SmNi3B2 (P6/mmm)
functional: MACE-MPA-0 (machine-learned potential)
remark: doubtful: it relaxed to a cell whose proportions differ from the given one's by over 8%
B0: 180 GPa

ZrTa7C4 (Pm, No. 6)
functional: HSE06
density of states N(E) averaged over approximately EF ± 0.4 eV: 0.289 states/eV per atom

CrTi2SiC4 (P3m1, No. 156), using the WTi2SiC4 cell parameters
functional: HSE06
magnetization M: 0.25 μB per atom

Ge2H12B2N2 (P21/c), at 2 GPa
functional: r2SCAN+rVV10
CBM effective mass: 0.59 m_e

CaBi2O6 (P-31m, No. 162)
functional: MACE-MPA-0 (machine-learned potential)
formation enthalpy: -1.51 eV atom⁻¹

Ga3PAsSb (P3m1, No. 156), -2% [0001] uniaxial strain
functional: PBEsol
atomic volume: 23.4 Å³/atom

Nb2V3Fe (R-3m, No. 166), (0001) in-plane biaxial strain of +1.6%, no out-of-plane cell relaxation
functional: r²SCAN
calculated bandgap: 0.00 eV

Ba4SiGe3 (Cm, No. 8)
functional: BEEF-vdW
density of states N(E) averaged over approximately EF ± 0.2 eV: 0.322 states/eV per atom